Simulation summary

Ga4Se3STe2 in Cm / DFT-PBEsol / transverse sound velocity v_t of the polycrystalline aggregate 1.874 km s⁻¹ / elastic Debye temperature θ_D 204.8 K
ordered RbAl0.5Ga0.5Se1.5S0.5 in P1, triclinic / PET-MAD-S 1.6 (machine-learned potential) / transverse sound velocity v_t of the polycrystalline aggregate 1.547 km s⁻¹ / elastic Debye temperature θ_D 162.9 K
Li6AgPdGa4Al6 in P-62m / DFT-PBEsol / transverse sound velocity v_t of the polycrystalline aggregate 2.928 km s⁻¹ / elastic Debye temperature θ_D 389.4 K
ordered Hg0.2Zn0.8S0.2Te0.3Se0.5 in C2, monoclinic / Stillinger-Weber (force field) / transverse sound velocity v_t of the polycrystalline aggregate 2.217 km s⁻¹ / elastic Debye temperature θ_D 253.1 K
Zn5CdS5Se in P2 / Stillinger-Weber (force field) / transverse sound velocity v_t of the polycrystalline aggregate 2.766 km s⁻¹ / elastic Debye temperature θ_D 332.7 K
MgCdZnTe3 (magnesium cadmium zinc telluride) in Imm2, orthorhombic / DFT-PBEsol / transverse sound velocity v_t of the polycrystalline aggregate 1.730 km s⁻¹ / elastic Debye temperature θ_D 182.6 K
ordered Co3Ga2Sn1.5Ge0.5 in C2, monoclinic / PET-OMat-S (machine-learned potential) / transverse sound velocity v_t of the polycrystalline aggregate 2.365 km s⁻¹ / elastic Debye temperature θ_D 320.6 K
W6Mo3Cr3C2N10 in Cm, monoclinic / PET-OMat-S (machine-learned potential) / transverse sound velocity v_t of the polycrystalline aggregate 4.103 km s⁻¹ / elastic Debye temperature θ_D 635.2 K
K3Na3AsP2H3 in R3 / PET-MAD-S 1.6 (machine-learned potential) / transverse sound velocity v_t of the polycrystalline aggregate 2.358 km s⁻¹ / elastic Debye temperature θ_D 274.0 K
intermetallic LaPtNi3Pd in Imma, orthorhombic / DFT-PBEsol / transverse sound velocity v_t of the polycrystalline aggregate 2.481 km s⁻¹ / elastic Debye temperature θ_D 332.1 K
ordered AgAl0.75Ga0.25S2 in C2, monoclinic / PET-OMAD-S (machine-learned potential) / transverse sound velocity v_t of the polycrystalline aggregate 2.142 km s⁻¹ / elastic Debye temperature θ_D 261.9 K
intermetallic VCr3Pt12 in Im-3m, cubic / DFT-PBEsol / transverse sound velocity v_t of the polycrystalline aggregate 2.583 km s⁻¹ / elastic Debye temperature θ_D 353.0 K
intermetallic IrRhSn in Pnma, orthorhombic / PET-MAD-S 1.6 (machine-learned potential) / transverse sound velocity v_t of the polycrystalline aggregate 1.940 km s⁻¹ / elastic Debye temperature θ_D 259.1 K
intermetallic BaSr2Au3In9 in Fmm2, orthorhombic / PET-OMAD-S (machine-learned potential) / transverse sound velocity v_t of the polycrystalline aggregate 1.575 km s⁻¹ / elastic Debye temperature θ_D 176.9 K
intermetallic Zr4Pt2NiPd in Pm, monoclinic / DFT-r2SCAN / transverse sound velocity v_t of the polycrystalline aggregate 2.007 km s⁻¹ / elastic Debye temperature θ_D 255.0 K
intermetallic Fe2Pd3Ni7 in Cmmm, orthorhombic / PET-OMat-S (machine-learned potential) / transverse sound velocity v_t of the polycrystalline aggregate 2.810 km s⁻¹ / elastic Debye temperature θ_D 404.8 K